Calculated properties

[r²SCAN] Ag3Mg2Y in P4/mmm: bandwidth of hyperbolic dispersion = 0.00 eV, avg. Im ε_inter for λ from 800 to 2500 nm = 32
[r²SCAN] Sc4AsS4 in I4/m: bandwidth of hyperbolic dispersion = 0.00 eV, avg. Im ε_inter for λ from 800 to 2500 nm = 3.6
[r²SCAN] Rh2Ca2Ge in Fdd2: bandwidth of hyperbolic dispersion = 0.00 eV, avg. Im ε_inter for λ from 800 to 2500 nm = 29
[r²SCAN] ScZr3Rh4 in Pmmm: bandwidth of hyperbolic dispersion = 0.00 eV, avg. Im ε_inter for λ from 800 to 2500 nm = 24